First-principles data

The V_Si–F complex in hexagonal Pd₂Si (palladium silicide) (space group P-62m) (the lowest of the inequivalent Si sites, F next to 1 Si, host Si displaced off the lattice sites, including the vacancy's formation, F taken from F2 gas, removed Si referred to the pure element) was studied in r²SCAN+rVV10 on rescaled r²SCAN geometries (remark: not checked against measurements), where its solution energy (without zero-point energy) equals 0.47 eV and its solution energy (with zero-point energy from r2SCAN) equals 0.48 eV.
The V_Si–He complex in orthorhombic TiSi₂ (titanium disilicide) (space group Fddd) (He next to 1 Ti, including the vacancy's formation, He taken from He gas, removed Si referred to the pure element) was studied in RPBE on rescaled r²SCAN geometries (remark: not checked against measurements), where its solution energy (without zero-point energy) equals 3.82 eV and its solution energy (with zero-point energy from r2SCAN) equals 3.91 eV.
Within optB86b-vdW on r²SCAN geometries, interstitial Ru in Ti2AlN (space group P63/mmc) (remark: not checked against measurements) is found to have a solution energy (against bulk Ru) of 1.61 eV.
Within optB86b-vdW on r²SCAN geometries, Au on Ti's site in Ti2N (space group P42/mnm) (rich limits set by the pure elements or spontaneous vacancies, ignoring other compounds) (remark: not checked against measurements) is found to have a solution energy (Ti-rich, Au from bulk Au) of 3.93 eV and a solution energy (N-rich, Au from bulk Au) of 1.75 eV.
One Ar atom in amorphous Si₂₈B₆P₄O₇₅ (BPSG, 3 B : 2 P : 14 Si) (at one cell's lowest site, centred 3.01 Å from the nearest atom of the undisturbed glass, closest contact Ar to O 3.09 Å) was studied in rev-vdW-DF2 on r²SCAN+rVV10 geometries (remark: not checked against measurements; the glass is a bond-switching model), where its solution energy (from the free gas, negative if bound) equals -0.18 eV.
A substitutional silver impurity at the nitrogen site in tetragonal Mo₂N (dimolybdenum nitride) (space group I4₁/amd) (rich limits set by the pure elements or spontaneous vacancies, ignoring other compounds) was studied in r²SCAN (remark: not checked against measurements; the host's order may not be its lowest; the perfect host can distort, which makes this less sure), where its solution energy (Mo-rich, Ag from bulk Ag) equals 7.31 eV and its solution energy (N-rich, Ag from bulk Ag) equals 7.35 eV.
Interstitial O in Ti (space group P63/mmc) (most stable site, O next to 6 Ti, O taken from O2 gas) was studied in r²SCAN+rVV10 on rescaled r²SCAN geometries (remark: the same calculation in r2SCAN missed its lab check on heats of solution), where its solution energy (without zero-point energy) equals -6.19 eV and its solution energy (with zero-point energy from r2SCAN) equals -6.15 eV.
Within r²SCAN+rVV10 on r²SCAN geometries, a single Al interstitial in bond-switching amorphous SiO₂ of ordinary density (charge +2, Fermi level at mid-gap, mean over cells' lowest sites) (remark: not checked against measurements; the glass is a bond-switching model) is found to have a solution energy (against bulk Al) of 2.41 eV and a solution energy (against a free Al atom) of -1.32 eV.
Within optB86b-vdW on r²SCAN geometries, a substitutional ruthenium impurity at the vanadium site in hexagonal VN (vanadium mononitride) (space group P-6m2) (remark: not checked against measurements) is found to have a solution energy (against bulk Ru and bulk V) of 3.49 eV.
A substitutional silicon impurity at the carbon site in trigonal W₂C (tungsten semicarbide) (space group P-31m) (the lowest of the inequivalent sites, rich limits set by the pure elements or spontaneous vacancies, ignoring other compounds) was studied in PBEsol on r²SCAN geometries (remark: not checked against measurements), where its solution energy (W-rich, Si from bulk Si) equals 3.32 eV and its solution energy (C-rich, Si from bulk Si) equals 3.53 eV.
one extra La atom in amorphous SiC:H containing 42% H (charge 0, mean over cells' lowest sites) was studied in DD-PBE0 on r²SCAN geometries (remark: not checked against measurements; the glass is a bond-switching model; charge or spin leaves the guest in some cells; the glass settled further in some cells), where its solution energy (against a free La atom) equals -2.83 eV.
One Ar atom in borosilicate glass with an atomic ratio B:Si = 4:15 (modeled as Si₃₀B₈O₇₂) (at one cell's lowest site, centred 3.57 Å from the nearest atom of the undisturbed glass, closest contact Ar to O 3.58 Å) was studied in r²SCAN on r²SCAN+rVV10 geometries (remark: not checked against measurements; the glass is a bond-switching model), where its solution energy (from the free gas, negative if bound) equals -0.11 eV.